Relaxed structures from a DFT study of Cl on an inner site of S in free-standing monolayer TiS3

They can include metastable forms and reference structures, such as a clean host or a free molecule. Learned potentials proposed many of the starting structures, and made any amorphous part.

A slab (ClS143Ti48, charge +1), relaxed in HSE06:
192
Lattice="20.373 0 0 0 20.0266 0 0 0 22" pbc="T T F"
S 0 1.482 8.228
S 3.4 1.482 8.185
S 6.788 1.482 8.191
S 10.187 1.482 8.19
S 13.585 1.482 8.192
S 16.973 1.481 8.187
S -0.001 3.507 8.228
S 3.4 3.509 8.186
S 6.788 3.507 8.191
S 10.186 3.507 8.19
S 13.585 3.507 8.192
S 16.972 3.507 8.187
S 0 6.5 8.179
S 3.398 6.495 8.182
S 6.793 6.491 8.181
S 10.187 6.489 8.182
S 13.58 6.49 8.181
S 16.975 6.495 8.182
S 0 8.523 8.181
S 3.398 8.519 8.176
S 6.794 8.515 8.178
S 10.187 8.513 8.179
S 13.579 8.514 8.177
S 16.976 8.518 8.175
S 0 11.497 8.172
S 3.397 11.496 8.173
S 6.793 11.496 8.173
S 10.186 11.496 8.174
S 13.579 11.496 8.174
S 16.975 11.497 8.173
S 0 13.52 8.173
S 3.397 13.52 8.173
S 6.793 13.52 8.174
S 10.186 13.52 8.175
S 13.579 13.52 8.174
S 16.975 13.52 8.173
S -0.001 16.493 8.181
S 3.397 16.497 8.176
S 6.793 16.502 8.178
S 10.186 16.503 8.18
S 13.579 16.502 8.179
S 16.974 16.497 8.176
S 0 18.517 8.18
S 3.398 18.521 8.182
S 6.792 18.526 8.181
S 10.186 18.527 8.182
S 13.58 18.526 8.182
S 16.974 18.521 8.182
Ti 1.756 2.495 9.649
Ti 5.116 2.495 9.682
Ti 8.494 2.495 9.676
Ti 11.878 2.495 9.676
Ti 15.257 2.494 9.683
Ti 18.616 2.494 9.651
Ti 1.704 7.516 9.661
Ti 5.101 7.509 9.664
Ti 8.491 7.504 9.666
Ti 11.882 7.503 9.666
Ti 15.272 7.509 9.664
Ti 18.669 7.516 9.66
Ti 1.7 12.508 9.656
Ti 5.097 12.508 9.658
Ti 8.49 12.508 9.66
Ti 11.882 12.508 9.66
Ti 15.275 12.508 9.658
Ti 18.672 12.508 9.656
Ti 1.703 17.501 9.661
Ti 5.1 17.507 9.664
Ti 8.491 17.513 9.666
Ti 11.881 17.513 9.667
Ti 15.272 17.507 9.665
Ti 18.668 17.501 9.661
S 1.697 5.009 10.57
S 5.094 4.995 10.566
S 8.489 4.994 10.566
S 11.884 4.994 10.566
S 15.279 4.995 10.566
S 18.677 5.009 10.57
S 1.699 10.009 10.559
S 5.096 10.005 10.557
S 8.49 10.003 10.558
S 11.883 10.003 10.558
S 15.277 10.005 10.557
S 18.674 10.008 10.559
S 1.698 15.008 10.559
S 5.095 15.011 10.557
S 8.489 15.013 10.559
S 11.883 15.013 10.559
S 15.277 15.011 10.558
S 18.674 15.008 10.559
S 1.696 20.007 10.569
S 5.093 20.021 10.566
S 8.488 20.022 10.567
S 11.884 20.022 10.567
S 15.278 20.021 10.567
S 18.675 20.007 10.57
Cl 0 2.494 11.443
S 3.376 2.495 11.435
S 6.785 2.495 11.439
S 10.186 2.495 11.436
S 13.587 2.495 11.44
S 16.996 2.494 11.437
S 0 7.524 11.424
S 3.399 7.507 11.421
S 6.792 7.5 11.424
S 10.187 7.499 11.425
S 13.581 7.5 11.424
S 16.974 7.507 11.421
S 0 12.508 11.415
S 3.397 12.508 11.415
S 6.792 12.508 11.418
S 10.186 12.508 11.419
S 13.58 12.508 11.418
S 16.975 12.508 11.415
S 0 17.492 11.424
S 3.399 17.509 11.421
S 6.792 17.516 11.424
S 10.186 17.517 11.426
S 13.58 17.516 11.425
S 16.973 17.509 11.421
Ti 3.407 5.021 12.324
Ti 6.797 5.002 12.326
Ti 10.186 4.999 12.326
Ti 13.576 5.001 12.326
Ti 16.966 5.022 12.324
Ti 0 5.127 12.33
Ti 0 10.025 12.319
Ti 3.4 10.014 12.316
Ti 6.794 10.008 12.317
Ti 10.186 10.006 12.318
Ti 13.578 10.008 12.317
Ti 16.972 10.014 12.316
Ti -0.001 14.992 12.32
Ti 3.4 15.002 12.316
Ti 6.794 15.008 12.317
Ti 10.186 15.01 12.318
Ti 13.578 15.008 12.317
Ti 16.972 15.002 12.316
Ti 0 19.889 12.33
Ti 3.407 19.994 12.323
Ti 6.797 20.014 12.326
Ti 10.186 20.017 12.326
Ti 13.575 20.014 12.327
Ti 16.965 19.994 12.324
S 1.674 0.962 13.793
S 5.082 0.995 13.811
S 8.486 1 13.814
S 11.886 1 13.815
S 15.29 0.995 13.812
S 18.699 0.961 13.795
S 1.673 4.028 13.796
S 5.082 3.995 13.811
S 8.486 3.989 13.814
S 11.886 3.989 13.814
S 15.291 3.995 13.811
S 18.698 4.028 13.794
S 5.102 6.019 13.809
S 8.491 6.014 13.808
S 11.883 6.014 13.809
S 15.271 6.019 13.81
S 1.72 6.051 13.826
S 18.655 6.051 13.827
S 1.696 9.008 13.801
S 5.092 8.999 13.802
S 8.488 8.996 13.804
S 11.884 8.996 13.804
S 15.281 8.998 13.801
S 18.676 9.007 13.801
S 1.702 11.03 13.802
S 5.097 11.022 13.801
S 8.49 11.019 13.802
S 11.883 11.019 13.801
S 15.276 11.022 13.801
S 18.671 11.03 13.803
S 1.701 13.987 13.803
S 5.096 13.994 13.801
S 8.489 13.996 13.802
S 11.883 13.996 13.802
S 15.276 13.994 13.801
S 18.671 13.986 13.802
S 1.696 16.009 13.801
S 5.091 16.017 13.802
S 8.488 16.02 13.804
S 11.884 16.02 13.804
S 15.281 16.017 13.803
S 18.676 16.008 13.802
S 1.717 18.966 13.828
S 5.1 18.997 13.809
S 8.489 19.002 13.809
S 11.881 19.002 13.809
S 15.27 18.997 13.81
S 18.653 18.965 13.826

A slab (ClS143Ti48, net moment 1 μB), relaxed in HSE06:
192
Lattice="20.373 0 0 0 20.0266 0 0 0 22" pbc="T T F"
S 0 1.483 8.2
S 3.396 1.482 8.167
S 6.785 1.482 8.18
S 10.187 1.482 8.179
S 13.588 1.483 8.18
S 16.977 1.482 8.167
S 0 3.506 8.2
S 3.396 3.507 8.167
S 6.785 3.506 8.18
S 10.186 3.506 8.18
S 13.588 3.506 8.18
S 16.976 3.507 8.167
S 0.001 6.496 8.184
S 3.397 6.492 8.185
S 6.792 6.488 8.183
S 10.187 6.487 8.183
S 13.583 6.488 8.183
S 16.977 6.492 8.185
S 0.001 8.521 8.182
S 3.397 8.517 8.176
S 6.793 8.513 8.179
S 10.187 8.512 8.181
S 13.581 8.513 8.179
S 16.977 8.517 8.177
S 0 11.496 8.178
S 3.398 11.495 8.179
S 6.793 11.495 8.179
S 10.187 11.495 8.18
S 13.58 11.495 8.179
S 16.976 11.495 8.178
S 0 13.52 8.178
S 3.398 13.52 8.178
S 6.793 13.52 8.179
S 10.187 13.52 8.18
S 13.581 13.52 8.179
S 16.976 13.52 8.178
S 0 16.494 8.182
S 3.396 16.498 8.177
S 6.792 16.502 8.18
S 10.186 16.504 8.181
S 13.58 16.502 8.179
S 16.976 16.499 8.177
S 0 18.519 8.184
S 3.396 18.523 8.185
S 6.791 18.527 8.183
S 10.186 18.529 8.183
S 13.581 18.527 8.183
S 16.976 18.523 8.185
Ti 1.746 2.494 9.642
Ti 18.627 2.495 9.642
Ti 5.099 2.494 9.674
Ti 8.488 2.494 9.668
Ti 11.885 2.494 9.668
Ti 15.274 2.495 9.674
Ti 1.703 7.511 9.665
Ti 5.099 7.505 9.667
Ti 8.491 7.5 9.668
Ti 11.883 7.5 9.668
Ti 15.276 7.505 9.667
Ti 18.671 7.512 9.665
Ti 1.7 12.508 9.663
Ti 5.097 12.508 9.665
Ti 8.491 12.508 9.667
Ti 11.883 12.508 9.667
Ti 15.276 12.508 9.665
Ti 18.674 12.508 9.663
Ti 1.702 17.504 9.665
Ti 5.098 17.51 9.668
Ti 8.49 17.515 9.669
Ti 11.882 17.515 9.669
Ti 15.275 17.51 9.668
Ti 18.67 17.504 9.665
S 1.695 5.015 10.568
S 5.09 5 10.564
S 8.487 4.998 10.563
S 11.886 4.998 10.563
S 15.284 5 10.563
S 18.679 5.015 10.568
S 1.699 10.011 10.562
S 5.096 10.007 10.56
S 8.49 10.005 10.561
S 11.884 10.005 10.561
S 15.278 10.007 10.56
S 18.675 10.011 10.562
S 1.698 15.005 10.562
S 5.095 15.008 10.561
S 8.49 15.011 10.561
S 11.884 15.011 10.561
S 15.278 15.008 10.561
S 18.675 15.005 10.562
S 1.694 20 10.568
S 5.09 20.015 10.564
S 8.487 20.017 10.563
S 11.886 20.017 10.563
S 15.283 20.015 10.564
S 18.678 20.001 10.568
Cl 0 2.494 11.437
S 3.38 2.494 11.43
S 6.787 2.494 11.429
S 10.186 2.494 11.426
S 13.586 2.494 11.429
S 16.993 2.495 11.43
S 0.001 7.529 11.427
S 3.399 7.511 11.423
S 6.792 7.503 11.425
S 10.187 7.501 11.425
S 13.582 7.503 11.425
S 16.975 7.511 11.423
S 0 12.508 11.421
S 3.398 12.508 11.42
S 6.793 12.508 11.422
S 10.187 12.508 11.423
S 13.581 12.508 11.422
S 16.976 12.508 11.42
S 0 17.487 11.428
S 3.398 17.504 11.424
S 6.791 17.513 11.425
S 10.186 17.515 11.425
S 13.581 17.513 11.425
S 16.975 17.504 11.424
Ti 3.403 5.019 12.321
Ti 6.793 4.996 12.32
Ti 10.187 4.993 12.319
Ti 13.58 4.996 12.32
Ti 16.971 5.019 12.321
Ti 0 5.127 12.326
Ti 0.001 10.022 12.321
Ti 3.4 10.012 12.317
Ti 6.794 10.005 12.317
Ti 10.187 10.003 12.318
Ti 13.58 10.005 12.317
Ti 16.974 10.012 12.317
Ti 0 14.993 12.321
Ti 3.4 15.004 12.317
Ti 6.794 15.01 12.318
Ti 10.187 15.012 12.318
Ti 13.579 15.01 12.317
Ti 16.973 15.004 12.317
Ti 0 19.889 12.326
Ti 3.402 19.997 12.321
Ti 6.793 20.019 12.32
Ti 10.186 20.022 12.319
Ti 13.579 20.019 12.32
Ti 16.97 19.997 12.321
S 1.671 0.966 13.79
S 5.078 0.998 13.808
S 8.485 1.005 13.809
S 11.888 1.005 13.809
S 15.294 0.999 13.807
S 18.701 0.966 13.79
S 1.672 4.024 13.79
S 5.079 3.991 13.807
S 8.485 3.984 13.809
S 11.889 3.984 13.809
S 15.295 3.991 13.808
S 18.702 4.024 13.79
S 1.72 6.047 13.833
S 5.105 6.016 13.809
S 8.492 6.009 13.805
S 11.881 6.009 13.805
S 15.268 6.016 13.809
S 18.653 6.047 13.833
S 1.696 9.004 13.802
S 5.092 8.995 13.804
S 8.489 8.992 13.805
S 11.886 8.992 13.805
S 15.283 8.995 13.804
S 18.678 9.004 13.802
S 1.703 11.027 13.808
S 5.098 11.02 13.805
S 8.491 11.017 13.804
S 11.884 11.017 13.804
S 15.277 11.02 13.804
S 18.672 11.028 13.808
S 1.702 13.988 13.808
S 5.097 13.995 13.805
S 8.49 13.998 13.804
S 11.883 13.998 13.804
S 15.276 13.996 13.805
S 18.671 13.988 13.808
S 1.696 16.012 13.802
S 5.091 16.02 13.804
S 8.488 16.023 13.805
S 11.885 16.023 13.805
S 15.282 16.02 13.803
S 18.677 16.012 13.802
S 1.72 18.969 13.833
S 5.105 19 13.809
S 8.491 19.006 13.805
S 11.881 19.006 13.805
S 15.268 19 13.809
S 18.653 18.969 13.833

A slab (ClS143Ti48, charge -1, net moment 2 μB), relaxed in r2SCAN+rVV10:
192
Lattice="20.407 0 0 0 20.027 0 0 0 22" pbc="T T F"
S 17.002 1.477 8.148
S 3.403 3.512 8.15
S 17.002 3.512 8.149
S 0.001 1.477 8.185
S 3.404 1.477 8.151
S 6.798 1.477 8.162
S 10.203 1.477 8.162
S 13.607 1.477 8.162
S -0.002 3.51 8.183
S 6.798 3.512 8.162
S 10.203 3.512 8.162
S 13.609 3.512 8.162
S -0.002 6.492 8.165
S 3.401 6.488 8.169
S 6.802 6.484 8.167
S 10.203 6.483 8.167
S 13.604 6.485 8.167
S 17.003 6.49 8.168
S 0 8.527 8.169
S 3.401 8.523 8.165
S 6.803 8.52 8.167
S 10.203 8.519 8.168
S 13.603 8.521 8.167
S 17.005 8.525 8.165
S 0 11.49 8.161
S 3.403 11.49 8.161
S 6.804 11.49 8.161
S 10.204 11.49 8.162
S 13.603 11.49 8.162
S 17.005 11.491 8.161
S 0 13.525 8.16
S 3.403 13.525 8.161
S 6.804 13.525 8.162
S 10.204 13.525 8.162
S 13.603 13.526 8.161
S 17.004 13.526 8.162
S 0 16.489 8.169
S 3.402 16.492 8.163
S 6.805 16.495 8.166
S 10.204 16.496 8.168
S 13.604 16.495 8.167
S 17.006 16.494 8.163
S 0.002 18.524 8.165
S 3.404 18.527 8.168
S 6.804 18.531 8.167
S 10.205 18.532 8.167
S 13.605 18.531 8.167
S 17.005 18.529 8.17
Ti 1.751 2.495 9.641
Ti 18.655 2.493 9.64
Ti 5.11 2.495 9.674
Ti 8.503 2.495 9.668
Ti 11.903 2.494 9.668
Ti 15.296 2.494 9.674
Ti 1.703 7.511 9.667
Ti 5.105 7.506 9.67
Ti 8.503 7.502 9.671
Ti 11.902 7.502 9.671
Ti 15.3 7.507 9.67
Ti 18.701 7.512 9.667
Ti 1.703 12.508 9.664
Ti 5.105 12.508 9.665
Ti 8.504 12.508 9.667
Ti 11.903 12.508 9.667
Ti 15.302 12.508 9.665
Ti 18.705 12.508 9.664
Ti 1.706 17.504 9.666
Ti 5.107 17.509 9.669
Ti 8.505 17.513 9.671
Ti 11.903 17.514 9.671
Ti 15.302 17.51 9.67
Ti 18.703 17.505 9.666
S 1.696 5.008 10.565
S 5.099 4.998 10.562
S 8.501 4.997 10.562
S 11.904 4.997 10.562
S 15.307 4.999 10.562
S 18.709 5.008 10.565
S 1.701 10.009 10.562
S 5.103 10.006 10.561
S 8.503 10.004 10.562
S 11.903 10.004 10.562
S 15.304 10.006 10.561
S 18.706 10.009 10.563
S 1.702 15.007 10.562
S 5.104 15.009 10.561
S 8.504 15.012 10.562
S 11.904 15.012 10.562
S 15.304 15.01 10.561
S 18.707 15.007 10.562
S 1.698 20.006 10.564
S 5.1 20.017 10.561
S 8.501 20.018 10.562
S 11.905 20.018 10.562
S 15.307 20.017 10.562
S 18.709 20.007 10.564
Cl -0.001 2.497 11.448
S 3.387 2.494 11.439
S 6.798 2.494 11.44
S 10.203 2.494 11.437
S 13.608 2.494 11.44
S 17.02 2.494 11.439
S -0.001 7.522 11.438
S 3.402 7.507 11.435
S 6.802 7.501 11.437
S 10.203 7.5 11.437
S 13.604 7.502 11.437
S 17.004 7.508 11.435
S 0 12.508 11.432
S 3.403 12.508 11.432
S 6.804 12.508 11.434
S 10.204 12.508 11.434
S 13.604 12.508 11.434
S 17.004 12.508 11.432
S 0.001 17.494 11.437
S 3.404 17.507 11.434
S 6.803 17.514 11.436
S 10.204 17.516 11.437
S 13.605 17.514 11.437
S 17.005 17.508 11.435
Ti 3.407 5.015 12.327
Ti 6.804 4.997 12.329
Ti 10.203 4.996 12.328
Ti 13.601 4.998 12.328
Ti 16.998 5.015 12.327
Ti -0.001 5.11 12.33
Ti 0 10.022 12.332
Ti 3.404 10.012 12.328
Ti 6.804 10.007 12.329
Ti 10.203 10.006 12.329
Ti 13.602 10.007 12.329
Ti 17.002 10.013 12.329
Ti 0.001 14.994 12.331
Ti 3.405 15.003 12.328
Ti 6.805 15.008 12.329
Ti 10.204 15.01 12.329
Ti 13.603 15.009 12.329
Ti 17.003 15.003 12.328
Ti 0.001 19.906 12.33
Ti 3.409 19.999 12.326
Ti 6.806 20.017 12.329
Ti 10.204 20.02 12.328
Ti 13.603 20.018 12.328
Ti 17 20 12.327
S 1.682 0.978 13.813
S 5.09 1.002 13.831
S 8.501 1.008 13.833
S 11.908 1.008 13.833
S 15.319 1.003 13.832
S 18.73 0.977 13.815
S 1.676 4.012 13.816
S 5.088 3.985 13.832
S 8.499 3.98 13.833
S 11.906 3.981 13.833
S 15.316 3.985 13.831
S 18.726 4.011 13.815
S 1.718 6.046 13.85
S 5.11 6.021 13.831
S 8.504 6.016 13.829
S 11.901 6.016 13.83
S 15.296 6.021 13.832
S 1.698 8.999 13.834
S 5.1 8.991 13.834
S 8.502 8.989 13.835
S 11.904 8.989 13.835
S 15.307 8.992 13.834
S 18.708 9 13.835
S 1.704 11.033 13.833
S 5.104 11.026 13.832
S 8.503 11.024 13.831
S 11.903 11.024 13.831
S 15.302 11.027 13.832
S 18.703 11.034 13.833
S 1.704 13.983 13.833
S 5.105 13.988 13.831
S 8.504 13.991 13.831
S 11.904 13.992 13.831
S 15.303 13.989 13.831
S 18.704 13.983 13.833
S 1.7 16.016 13.833
S 5.101 16.023 13.835
S 8.503 16.027 13.835
S 11.905 16.027 13.835
S 15.308 16.024 13.835
S 18.709 16.017 13.833
S 5.11 18.993 13.83
S 8.505 18.999 13.829
S 11.902 19 13.829
S 15.296 18.994 13.83
S 18.688 6.045 13.852
S 1.717 18.971 13.852
S 18.688 18.97 13.851

A slab (ClS143Ti48, charge -2, net moment 3 μB), relaxed in r2SCAN+rVV10:
192
Lattice="20.407 0 0 0 20.027 0 0 0 22" pbc="T T F"
S 3.404 1.474 8.149
S 17.002 1.476 8.147
S 3.403 3.512 8.149
S 17.002 3.514 8.149
S 0 1.476 8.182
S 6.798 1.476 8.161
S 10.204 1.477 8.163
S 13.609 1.476 8.163
S -0.001 3.512 8.181
S 6.797 3.512 8.161
S 10.203 3.513 8.163
S 13.61 3.513 8.162
S 0 6.493 8.152
S 3.402 6.489 8.157
S 6.802 6.485 8.158
S 10.203 6.484 8.16
S 13.604 6.486 8.159
S 17.004 6.489 8.159
S 0 8.529 8.159
S 3.403 8.525 8.156
S 6.804 8.521 8.161
S 10.203 8.52 8.163
S 13.602 8.522 8.161
S 17.004 8.524 8.154
S 0 11.49 8.158
S 3.403 11.49 8.158
S 6.804 11.49 8.16
S 10.203 11.49 8.161
S 13.603 11.49 8.16
S 17.004 11.491 8.159
S 0 13.526 8.157
S 3.403 13.526 8.159
S 6.804 13.526 8.16
S 10.203 13.526 8.161
S 13.603 13.526 8.16
S 17.004 13.526 8.159
S -0.001 16.487 8.16
S 3.403 16.492 8.154
S 6.805 16.495 8.161
S 10.204 16.496 8.164
S 13.602 16.495 8.162
S 17.003 16.493 8.154
S 0 18.523 8.153
S 3.402 18.528 8.159
S 6.803 18.531 8.159
S 10.203 18.532 8.16
S 13.604 18.531 8.159
S 17.004 18.528 8.161
Ti 1.751 2.493 9.637
Ti 18.654 2.493 9.636
Ti 5.109 2.494 9.674
Ti 8.502 2.494 9.67
Ti 11.904 2.495 9.67
Ti 15.298 2.495 9.674
Ti 1.704 7.51 9.659
Ti 5.104 7.506 9.665
Ti 8.503 7.501 9.668
Ti 11.903 7.502 9.669
Ti 15.302 7.506 9.666
Ti 18.703 7.511 9.66
Ti 1.702 12.508 9.663
Ti 5.104 12.508 9.665
Ti 8.504 12.508 9.668
Ti 11.903 12.508 9.668
Ti 15.302 12.508 9.666
Ti 18.705 12.508 9.664
Ti 1.704 17.505 9.66
Ti 5.105 17.51 9.665
Ti 8.504 17.515 9.668
Ti 11.903 17.515 9.669
Ti 15.302 17.51 9.667
Ti 18.703 17.505 9.66
S 1.698 5.007 10.557
S 5.1 4.998 10.558
S 8.502 4.997 10.561
S 11.905 4.998 10.561
S 15.306 5 10.559
S 18.709 5.008 10.558
S 1.701 10.009 10.559
S 5.103 10.007 10.558
S 8.503 10.005 10.56
S 11.904 10.005 10.56
S 15.304 10.007 10.559
S 18.706 10.01 10.559
S 1.701 15.006 10.559
S 5.103 15.009 10.558
S 8.503 15.011 10.56
S 11.904 15.011 10.561
S 15.304 15.009 10.559
S 18.706 15.006 10.559
S 1.698 20.007 10.557
S 5.1 20.017 10.559
S 8.502 20.019 10.561
S 11.905 20.019 10.561
S 15.306 20.017 10.559
S 18.708 20.007 10.558
Cl -0.001 2.495 11.442
S 3.383 2.494 11.434
S 6.795 2.494 11.438
S 10.203 2.495 11.436
S 13.61 2.495 11.438
S 17.023 2.494 11.435
S 0 7.522 11.432
S 3.401 7.509 11.429
S 6.801 7.503 11.432
S 10.203 7.502 11.434
S 13.605 7.503 11.433
S 17.005 7.51 11.429
S 0 12.508 11.43
S 3.402 12.508 11.43
S 6.803 12.508 11.433
S 10.203 12.508 11.434
S 13.604 12.508 11.433
S 17.004 12.508 11.431
S 0 17.495 11.432
S 3.401 17.507 11.429
S 6.801 17.513 11.433
S 10.203 17.515 11.434
S 13.605 17.513 11.433
S 17.006 17.507 11.43
Ti 3.404 5.015 12.322
Ti 6.802 4.997 12.325
Ti 10.203 4.995 12.326
Ti 13.604 4.998 12.326
Ti 17.001 5.016 12.323
Ti -0.001 5.11 12.325
Ti 0 10.02 12.327
Ti 3.404 10.01 12.324
Ti 6.804 10.005 12.326
Ti 10.203 10.004 12.327
Ti 13.603 10.005 12.326
Ti 17.003 10.011 12.325
Ti 0 14.996 12.327
Ti 3.404 15.005 12.324
Ti 6.804 15.01 12.326
Ti 10.203 15.012 12.327
Ti 13.603 15.01 12.326
Ti 17.003 15.005 12.325
Ti 0 19.907 12.326
Ti 3.405 19.999 12.323
Ti 6.802 20.018 12.326
Ti 10.203 20.021 12.326
Ti 13.604 20.019 12.326
Ti 17.001 20.001 12.324
S 1.68 0.98 13.815
S 5.087 1.004 13.833
S 8.499 1.009 13.836
S 11.908 1.009 13.837
S 15.321 1.004 13.835
S 18.731 0.978 13.817
S 1.676 4.011 13.816
S 5.086 3.986 13.834
S 8.498 3.981 13.836
S 11.908 3.981 13.837
S 15.32 3.986 13.833
S 18.729 4.011 13.816
S 1.719 6.044 13.849
S 5.109 6.021 13.829
S 8.503 6.016 13.83
S 11.902 6.016 13.83
S 15.298 6.021 13.832
S 1.698 8.996 13.83
S 5.099 8.989 13.832
S 8.502 8.987 13.834
S 11.905 8.987 13.834
S 15.308 8.989 13.832
S 18.708 8.996 13.83
S 1.704 11.031 13.834
S 5.104 11.025 13.831
S 8.503 11.023 13.832
S 11.903 11.023 13.832
S 15.303 11.025 13.832
S 18.703 11.031 13.835
S 1.703 13.985 13.834
S 5.103 13.99 13.831
S 8.503 13.993 13.832
S 11.903 13.993 13.833
S 15.303 13.99 13.831
S 18.703 13.984 13.834
S 1.699 16.02 13.829
S 5.099 16.026 13.832
S 8.502 16.029 13.834
S 11.905 16.029 13.834
S 15.308 16.026 13.834
S 18.709 16.02 13.83
S 5.107 18.995 13.831
S 8.503 19 13.83
S 11.902 19 13.83
S 15.297 18.995 13.831
S 18.69 6.045 13.852
S 1.716 18.973 13.853
S 18.689 18.971 13.851

A slab (ClS143Ti48, charge +1), relaxed in rev-vdW-DF2:
192
Lattice="20.3789 0 0 0 19.9702 0 0 0 22" pbc="T T F"
S 0 1.46 8.211
S 3.406 1.458 8.16
S 6.794 1.459 8.166
S 10.189 1.459 8.165
S 13.584 1.458 8.165
S 16.971 1.458 8.158
S -0.001 3.516 8.21
S 3.406 3.518 8.16
S 6.793 3.517 8.167
S 10.188 3.516 8.166
S 13.583 3.517 8.166
S 16.969 3.518 8.159
S 0 6.46 8.155
S 3.4 6.457 8.162
S 6.796 6.454 8.162
S 10.19 6.452 8.163
S 13.584 6.454 8.162
S 16.979 6.456 8.162
S 0.001 8.515 8.161
S 3.399 8.512 8.158
S 6.796 8.51 8.16
S 10.19 8.508 8.161
S 13.583 8.509 8.16
S 16.98 8.512 8.156
S 0 11.445 8.156
S 3.399 11.445 8.157
S 6.795 11.445 8.158
S 10.189 11.445 8.159
S 13.584 11.444 8.158
S 16.981 11.445 8.157
S 0 13.5 8.156
S 3.399 13.5 8.157
S 6.795 13.5 8.158
S 10.19 13.5 8.159
S 13.584 13.5 8.157
S 16.981 13.5 8.157
S 0 16.43 8.161
S 3.398 16.434 8.156
S 6.795 16.436 8.159
S 10.189 16.437 8.16
S 13.583 16.436 8.159
S 16.98 16.434 8.155
S -0.001 18.485 8.154
S 3.399 18.489 8.161
S 6.795 18.492 8.161
S 10.189 18.492 8.161
S 13.583 18.491 8.16
S 16.978 18.49 8.162
Ti 1.763 2.488 9.64
Ti 18.613 2.487 9.639
Ti 5.119 2.488 9.669
Ti 8.497 2.487 9.664
Ti 11.88 2.487 9.664
Ti 15.257 2.487 9.668
Ti 1.703 7.49 9.655
Ti 5.101 7.486 9.659
Ti 8.494 7.482 9.661
Ti 11.886 7.482 9.661
Ti 15.278 7.486 9.659
Ti 18.676 7.49 9.654
Ti 1.7 12.473 9.654
Ti 5.099 12.473 9.656
Ti 8.493 12.472 9.658
Ti 11.886 12.472 9.658
Ti 15.281 12.473 9.656
Ti 18.679 12.473 9.654
Ti 1.702 17.456 9.654
Ti 5.1 17.46 9.658
Ti 8.493 17.463 9.66
Ti 11.885 17.463 9.66
Ti 15.277 17.459 9.658
Ti 18.675 17.456 9.654
S 1.7 4.992 10.56
S 5.096 4.982 10.558
S 8.491 4.981 10.559
S 11.887 4.981 10.559
S 15.282 4.982 10.558
S 18.678 4.992 10.559
S 1.699 9.979 10.554
S 5.097 9.977 10.554
S 8.492 9.975 10.555
S 11.887 9.975 10.555
S 15.282 9.977 10.554
S 18.68 9.979 10.554
S 1.699 14.966 10.553
S 5.097 14.968 10.553
S 8.492 14.969 10.554
S 11.887 14.969 10.554
S 15.282 14.968 10.553
S 18.679 14.966 10.553
S 1.698 19.954 10.558
S 5.095 19.964 10.557
S 8.49 19.964 10.558
S 11.886 19.964 10.558
S 15.281 19.964 10.557
S 18.677 19.954 10.558
S 3.376 2.488 11.448
S 10.189 2.487 11.449
S 17.002 2.488 11.448
S 0 7.497 11.436
S 3.4 7.485 11.437
S 6.794 7.479 11.441
S 10.19 7.478 11.442
S 13.585 7.479 11.44
S 16.98 7.486 11.436
S 0 12.473 11.433
S 3.398 12.473 11.434
S 6.794 12.473 11.437
S 10.19 12.472 11.438
S 13.585 12.472 11.437
S 16.981 12.473 11.434
S 0 17.45 11.435
S 3.399 17.461 11.436
S 6.794 17.466 11.439
S 10.19 17.467 11.44
S 13.585 17.466 11.439
S 16.98 17.46 11.435
S 6.785 2.487 11.451
S 13.593 2.487 11.451
Cl 20.377 2.489 11.455
Ti 3.409 5.001 12.338
Ti 6.8 4.987 12.341
Ti 10.19 4.985 12.341
Ti 13.58 4.986 12.341
Ti 16.97 5 12.337
Ti 0 5.079 12.334
Ti 0 9.989 12.334
Ti 3.401 9.983 12.333
Ti 6.796 9.979 12.335
Ti 10.19 9.977 12.336
Ti 13.584 9.978 12.335
Ti 16.979 9.983 12.333
Ti 0 14.956 12.333
Ti 3.4 14.963 12.332
Ti 6.795 14.966 12.334
Ti 10.189 14.967 12.335
Ti 13.583 14.966 12.334
Ti 16.978 14.963 12.332
Ti -0.001 19.868 12.334
Ti 3.408 19.946 12.337
Ti 16.969 19.946 12.337
Ti 6.799 19.959 12.34
Ti 10.189 19.96 12.34
Ti 13.579 19.959 12.34
S 1.682 0.992 13.824
S 5.089 1.014 13.838
S 8.49 1.017 13.84
S 11.887 1.017 13.84
S 15.289 1.014 13.838
S 18.695 0.991 13.825
S 1.682 3.986 13.826
S 5.09 3.962 13.84
S 8.491 3.958 13.841
S 11.889 3.958 13.841
S 15.29 3.961 13.838
S 18.697 3.986 13.825
S 1.711 6.039 13.844
S 5.1 6.018 13.838
S 8.493 6.014 13.838
S 11.886 6.014 13.838
S 15.278 6.017 13.839
S 18.667 6.039 13.846
S 1.698 8.959 13.831
S 5.094 8.952 13.832
S 8.492 8.95 13.835
S 11.888 8.95 13.835
S 15.286 8.952 13.832
S 18.682 8.959 13.83
S 1.701 11.013 13.831
S 5.097 11.007 13.833
S 8.493 11.006 13.834
S 11.888 11.006 13.834
S 15.283 11.007 13.833
S 18.679 11.012 13.832
S 1.7 13.935 13.832
S 5.096 13.938 13.832
S 8.491 13.939 13.833
S 11.887 13.939 13.833
S 15.282 13.937 13.831
S 18.678 13.934 13.832
S 1.697 15.989 13.829
S 5.094 15.993 13.831
S 8.491 15.995 13.833
S 11.887 15.994 13.834
S 15.284 15.992 13.832
S 18.681 15.988 13.829
S 1.709 18.908 13.846
S 5.098 18.928 13.837
S 8.491 18.931 13.837
S 11.885 18.931 13.836
S 15.277 18.928 13.836
S 18.667 18.908 13.846
